First-principles data

Calculations on an individual antimony atom adsorbed on Mo(110) bearing a (2×1) adlayer of oxygen in threefold-coordinated hollows at half-monolayer coverage (reactive adsorption included) with GGA-PBEsol (remark: the same calculation in r2SCAN+rVV10 missed its lab check; it reacts with the surface, and a lower structure may well be missing) yield a binding energy against the free atom (positive if bound) of 3.60 eV. Calculations on the activated complex through which HF oxidatively adds to Ru(C6H6) in the gas phase to yield RuH(C6H6)F (reaction path with spin multiplicity 3) with ωB97X-D3(BJ) yield a magnitude of the imaginary frequency of 1053 cm-1, a total Hirshfeld charge on the first reactant's atoms of 0.24 e and a net spin population on the first reactant's atoms of 1.83.